wurtzite AlN (space group P63mc), Hf on Al's site next to interstitial N, charge +1, C1 but nearly Cs symmetry | DFT (r2SCAN) (remark: the structure changed as it relaxed) | nitrogen–nitrogen bond distance in the defect centre: 1.358 Å | total spin magnetic moment: 1 Bohr magnetons
beta-Ga2O3 (space group C2/m), N on O's site next to N on O's site, charge +2, at a 3-fold site of O, Ci symmetry | PBEsol at r²SCAN's lattice | nitrogen–nitrogen bond distance in the defect centre: 1.243 Å
hexagonal GaN, complex formed by the N self-interstitial and substitutional B on the Ga site (N(i)–B(Ga)), charge state 0, Cs symmetry | DFT (r2SCAN) | nitrogen–nitrogen bond distance in the defect centre: 1.362 Å | shortest B–N bond length at the defect: 1.497 Å | total spin magnetic moment: 1 Bohr magnetons